DFT-r2SCAN run on polar orthorhombic (Pca21) HfO₂ with Al on 6.25% of the cation sites and compensating vacancies on 1.56% of the O sites, (111) epitaxial film, biaxial strain of 0%, alloy modelled by one Hf₃₀Al₂O₆₃ SQS, spatially uniform switching by oxygen transit through the metal planes, via Pbcm (remark: the same calculation in r2SCAN+rVV10 missed its lab check; real films switch at far lower fields) finished: intrinsic coercive field from the path's steepest slope (forward) = 19.7 MV/cm, intrinsic coercive field from the path's steepest slope (backward) = 17.7 MV/cm
r2SCAN+rVV10 run on single Mg adatom on the Mg(0001) surface finished: distance to the nearest Mg atom (at its lowest site) = 3.00 Å, height above the clean surface's outermost atom (at its lowest site) = 2.16 Å, magnitude of its Hirshfeld spin moment (at its lowest site) = 0.19 μB
optB88-vdW//rev-vdW-DF2 run on CH₃CH₂CHC* dissociation to CH₃CHCHC* + H* on the TiN(100) surface exposing both N and Ti (remark: the same calculation in rev-vdW-DF2 missed its lab check) finished: activation barrier from the adsorbed reactant = 1.27 eV
r2SCAN-D4//PBE0-D3(BJ) run on gas-phase reaction Ag(hfac)(NMe3) → Ag(hfac) + NMe3, hfac: hexafluoroacetylacetonato (remark: not checked against measurements) finished: bond dissociation enthalpy at 298 K = 124.9 kJ/mol
PBEsol on r2SCAN+rVV10 geometries run on TiO₂:Bi,F (rutile, 1 Bi_Ti + 1 F_O in 8 f.u.), energetically most favorable arrangement found, stress-free monoclinic cell (Cm), referred to ideal rutile axes with a ≤ b (remark: this method missed its lab check) finished: optical permittivity along a = 6.33, optical permittivity along b = 6.33, optical permittivity along c = 7.54
HSE06 on r2SCAN geometries run on amorphous In-Ga mixed oxide with a molar In-to-Ga ratio of 2:1, O atom (bonded to 3 Ga; 3.69 Å from the defect) at interstitial H (charge +1; as a hydroxyl; nearest metals Ga at 2.5 Å, Ga at 2.6 Å, In at 2.7 Å, In at 2.8 Å and In at 2.9 Å) (remark: such values missed their lab check; a learned potential made the glass) finished: quadrupole coupling C_Q of ¹⁷O = 5.52 MHz
PBE0-D3(BJ) run on gas-phase reaction SiMe3(OMe) + HF → SiMe2F(OMe) + CH4 (remark: not checked against measurements; the barrier from the reactants' complex may be much higher) finished: activation enthalpy at 298 K (one step, from separated reactants) = 120.7 kJ/mol, activation entropy at 298 K and 1 bar (one step, from separated reactants) = -151 J/(mol K)
CCSD(T)//ωB97X-D3(BJ) run on vapor-phase conversion of Al(CH₃)₃ to Al(CH₃CH(CH₃)O)(CH₃)₂ by protonolysis with CH₃CH(CH₃)OH (byproduct CH₄) (remark: the same calculation in ωB97M-V missed its lab check on activation energies) finished: activation enthalpy at 298 K (from separated reactants, singlet path) = -23.0 kJ/mol
rev-vdW-DF2 run on a parallel bilayer of MoS2 sliding from AbA BcB to AbA CaC stacking, at +4% biaxial strain, sites lettered from the bottom, anions in capitals (remark: the same calculation in r2SCAN+rVV10 missed its lab check; sensitive to the choice of valence shells) finished: width of a shear domain wall (Frenkel-Kontorova model) = 3.30 nm
DFT-r2SCAN run on gallium monoarsenide (F4̄3m), Fe_Ga at the Ga core of the 30° Shockley partial dislocation, Burgers vector 1/6⟨112⟩, line along ⟨110⟩, glide plane (111), core structure: glide set, with its core atoms paired along the line, one defect per 16.0 Å of line finished: distance from Fe to its nearest atom (at the core, charge +1) = 2.37 Å, Löwdin charge of Fe (at the core, charge +1) = 0.92 e, Hirshfeld moment of Fe (at the core, charge +1) = 3.38 μB, distance of its best site from the core's centre (charge +1) = 0.7 Å, excess Voronoi volume of its best site in the clean core (charge +1) = -1.0 %
CCSD(T)//ωB97X-D3(BJ) run on the gas-phase ion-pair formation e⁻ + SiH2(OH) → SiH(OH)⁺ + H⁻ + e⁻ (remark: not checked against measurements) finished: thermochemical threshold energy at 0 K = 10.39 eV
scalar-relativistic r2SCAN run on Sn–Os pair (neutral atoms, isolated), putative electronic ground state finished: highest occupied orbital energy (0.9 Å apart) = -5.84 eV, highest occupied orbital energy (1 Å apart) = -5.77 eV, highest occupied orbital energy (1.1 Å apart) = -5.49 eV, highest occupied orbital energy (1.2 Å apart) = -5.25 eV, highest occupied orbital energy (1.3 Å apart) = -5.08 eV, highest occupied orbital energy (1.4 Å apart) = -4.94 eV
harmonic transition-state theory on rev-vdW-DF2 run on reaction Rh(Cp)* + H* → Rh* + CpH* on Al/Rh-terminated RhAl(110) (remark: this method missed its lab check on barriers; the saddle has no imaginary mode on a rigid slab; the saddle is only one stage's, and another may be higher; DFT didn't follow the whole path) finished: log10 of the forward rate constant in s⁻¹ (200 °C, per site at unit coverages) = -7.6, log10 of the forward rate constant in s⁻¹ (300 °C, per site at unit coverages) = -4.0, log10 of the forward rate constant in s⁻¹ (400 °C, per site at unit coverages) = -1.4, log10 of the backward rate constant in s⁻¹ (300 °C, per site at unit coverages) = 5.2
r2SCAN+rVV10 run on Ni adatom on free-standing monolayer GaS (remark: such values missed their lab check) finished: transition level above valence band (+2/+1) = -0.84 eV, transition level below conduction band (+2/+1) = 3.65 eV, transition level relative to the vacuum level (+2/+1) = -7.34 eV, transition level above valence band (+1/0) = 0.29 eV, transition level below conduction band (+1/0) = 2.51 eV, transition level relative to the vacuum level (+1/0) = -6.20 eV
RPBE run on Ni at the Σ9 (221)[1-10] symmetric tilt grain boundary in fcc Ag, one solute atom per 0.76 nm² (remark: the same calculation in r2SCAN missed its lab check) finished: segregation energy from a substitutional site in bulk Ag (negative if bound) (most stable site) = -0.04 eV
DFT-r2SCAN run on low-density amorphous structure of InGaZnO₄ at 5.53 grams per cubic centimetre, O atom (bonded to 1 Ga and 3 Zn; 2.75 Å from the defect) at interstitial H (charge +1; as a hydroxyl; nearest metals Zn at 2.4 Å, Zn at 2.4 Å, Zn at 2.4 Å, Ga at 2.4 Å and In at 2.7 Å) (remark: not checked against measurements; a learned potential made the glass; without the cell's charged background, about 0.2 eV higher per unit of positive charge; with the core hole its sign may differ) finished: initial-state O 1s binding-energy shift (relative to its element's mean in the defect-free film) = 0.22 eV, initial-state O 1s binding-energy shift (relative to the same atom without the defect) = 0.27 eV